DFT results

When the (11-20) surface of Hf4AuSnN2 (P-6m2) (8.1 Å thick film) is calculated with DFT-PBEsol, the work function is 3.6 eV.